DFT results

non-crystalline In2O3, O atom (bonded to 4 In at 2.15 to 2.24 Å), quenched structure 6, no defects; HSE06 on r²SCAN geometries (remark: such values missed their lab check; a learned potential made the glass; the sign means little, as η is near 1); NQCC C_Q for ¹⁷O 1.90 MHz
hydroxylated monoclinic ZrO2(-111), with 4.5 bridging OH per nm², surface Zr atom (bonded to 6 O, and to C of the adsorbate; 1.8 Å below the adsorbate-free surface's top heavy atom) beside intact adsorbed AlEt3, coverage 0.75 per nm²; HSE06 ΔSCF on r²SCAN+rVV10 geometries (remark: its lab check passed, but had no case like this; its calibration, in a metal, may not carry over; a bond of the surface opens; less sure, as electrons probably drifted into a level that the hole pulls down; less sure for a transition metal in a compound); Zr 3d5/2 core-level binding energy (CLBE, from the surface's pre-adsorption vacuum level, aligned to one measured peak) 186.19 eV